We ran PET-MAD-S 1.6 (machine-learned potential) on YSc$_{3}$AlN$_{5}$ (Imm2, No. 44) (remark: doubtful: the cell and its end members may not have kept one structure) and found that its energy of mixing from YSc4N5 and YAl4N5 in the Immm structure is 52.66 meV/atom.